1. RuAl(110) (clean surface), O atom (bonded to C, and to Al and Ru of the surface) of intact adsorbed acetic acid, θ = 1.00 nm⁻²: RPBE ΔSCF on r2SCAN+rVV10 geometries (remark: not checked against measurements) O 1s core-level shift (CLS) from O bound to C in gas-phase AcOH after conversion to the vacuum scale by adding the adsorbate-free surface's work function -2.03 eV
2. monolayer WSe₂ capped with amorphous HfO₂, O atom (bonded to 2 Hf at 1.98 to 2.01 Å with an angle of 104°; 5.5 Å into the amorphous HfO2 from the interface) in a stack: r2SCAN ΔSCF on HSE06+D3(BJ) geometries (remark: atoms' shifts narrowly missed their lab check; one small model of the interface) core-level shift (CLS) of O 1s from its mean binding energy at interior sites of the amorphous HfO₂ -0.57 eV
3. monoclinic HfO2(010) between TiN(001) electrodes, O atom (bonded to 3 Hf at 2.12 to 2.18 Å and 1 Ti at 2.25 Å; 5.1 Å from the defect's centre; 2.2 Å into the monoclinic HfO2(010) from the electrode's outer plane) at an O vacancy (4.2 Å into the monoclinic HfO2(010) from the electrode's outer plane) in a stack: LAK ΔSCF on r2SCAN geometries (remark: atoms' shifts narrowly missed their lab check; one small model of the interface; the stack has a lower, rebuilt form; atoms move off their sites; the shift's zero is unsure by a few tenths of an eV) O 1s core-level binding-energy shift ΔE_B from the mean peak position 3 to 5.5 Å from the metal in monoclinic HfO₂(010) with the defect absent 0.40 eV
4. amorphous ternary oxide containing indium and gallium in a mole ratio of 1 to 2, O atom (neighbours In at 2.08 Å (which has 6 O), In at 2.17 Å (6 O), In at 2.17 Å (5 O), In at 2.63 Å (5 O); 2.7 Å from the defect) at interstitial H (charge -1; as H on metal; nearest metals In at 1.8 Å, In at 2.0 Å, Ga at 2.8 Å, In at 3.0 Å and In at 3.6 Å): LAK ΔSCF on r2SCAN geometries (remark: not checked against measurements; a learned potential made the glass; usually not the lowest form at this charge; includes a lasting rearrangement of the glass; without the cell's charged background, about 0.2 eV higher per unit of positive charge) ΔE_B(O 1s) with respect to the pristine-film O average -0.98 eV
5. GaN with SiO₂ films on its polar faces, O atom (bonded to 1 Si at 1.60 Å and 1 Ga at 1.79 Å with an angle of 108°; 2.8 Å into the amorphous SiO2 from the interface at the N face (000-1) of GaN) in a stack: r2SCAN ΔSCF on HSE06 geometries (remark: atoms' shifts narrowly missed their lab check; one small model of the interface) core-level shift (CLS) of O 1s from its mean binding energy at interior sites of the amorphous SiO₂ -1.61 eV
6. (001)-oriented monoclinic ZrO₂ on amorphous SiO₂, O atom (bonded to 2 Si at 1.62 Å with an angle of 131°; 6.7 Å into the amorphous SiO2 from the interface) in a stack: r2SCAN ΔSCF on HSE06 geometries (remark: atoms' shifts narrowly missed their lab check; one small model of the interface; includes this model's interface dipole) O 1s core-level shift (CLS) referenced to the mean binding energy within the m-ZrO₂ layer 1.99 eV
7. amorphous indium gallium zinc oxide with an atomic ratio of In:Ga:Zn = 10:1:1, O atom (neighbours Zn at 1.99 Å (which has 4 O), Zn at 2.07 Å (5 O), In at 2.13 Å (4 O), In at 2.16 Å (4 O); 2.43 Å from the defect) at an O vacancy (charge 0; the missing O was bonded to 4 In; nearest metals In at 2.0 Å, In at 2.0 Å, In at 2.5 Å, In at 3.0 Å and Zn at 3.4 Å): HSE06 ΔSCF on r2SCAN geometries (remark: not checked against measurements; a learned potential made the glass; it may ionize in a larger cell) ΔE_B(O 1s) with respect to the pristine-film O average 0.23 eV
8. InGaZnO₄ quenched into the amorphous state at 3 K ps⁻¹, O atom (neighbours Ga at 1.88 Å (which has 4 O), Ga at 2.00 Å (5 O), In at 2.18 Å (5 O), In at 2.28 Å (5 O); 2.24 Å from the defect) at an O vacancy (charge 0; the missing O was bonded to 3 In; nearest metals In at 1.7 Å, In at 2.1 Å, In at 2.4 Å, Ga at 2.9 Å and Ga at 3.5 Å): HSE06 ΔSCF on r2SCAN geometries (remark: not checked against measurements; a learned potential made the glass) ΔE_B(O 1s) with respect to the pristine-film O average 0.60 eV
9. rutile stannic oxide (P4₂/mnm, tetragonal), vacancy–Nb complex (V_Sn–Nb_Sn), charge -3, atom: O with 1 Nb at 1.82 Å and 1 Sn at 2.00 Å, 1.8 Å from the defect: PBEsol ΔSCF on r2SCAN geometries (remark: such values missed their lab check) E_B(O 1s) − E_B(O 1s, perfect crystal) -1.39 eV
10. monolayer MoS₂ capped with amorphous Al₂O₃, O atom (bonded to 1 H at 0.96 Å and 2 Al at 1.82 to 1.88 Å; 0.5 Å from the defect's centre; 1.9 Å into the amorphous Al2O3 from the interface) at an O dangling bond (backed by two Al) with added H (charge 0; 1.7 Å into the amorphous Al2O3 from the interface) in a stack: HSE06 ΔSCF on HSE06+D3(BJ) geometries (remark: atoms' shifts narrowly missed their lab check; one small model of the interface; includes a wider rearrangement of the stack) ΔBE(O 1s) vs. the interior mean of defect-free amorphous Al₂O₃ 1.74 eV
11. amorphous ternary oxide containing indium and gallium in a mole ratio of 3 to 1, O atom (neighbours In at 2.02 Å (which has 6 O), In at 2.04 Å (5 O), In at 2.06 Å (4 O); 2.4 Å from the defect) at interstitial H (charge -1; as H on metal; nearest metals In at 1.9 Å, In at 2.0 Å, In at 3.2 Å, In at 3.4 Å and In at 3.5 Å): HSE06 ΔSCF on r2SCAN geometries (remark: not checked against measurements; a learned potential made the glass; usually not the lowest form at this charge; without the cell's charged background, about 0.2 eV higher per unit of positive charge) ΔE_B(O 1s) with respect to the pristine-film O average -0.65 eV
12. amorphous HfO2 on monolayer MoS2, O atom (bonded to 4 Hf at 2.09 to 2.43 Å; 2.6 Å from the defect's centre; 3.0 Å into the amorphous HfO2 from the interface) at an O dangling bond (backed by two Hf) (charge -1; 1.2 Å into the amorphous HfO2 from the interface) in a stack: HSE06 ΔSCF on HSE06+D3(BJ) geometries (remark: atoms' shifts narrowly missed their lab check; one small model of the interface) O 1s BE shift vs. the same atom without the defect -0.45 eV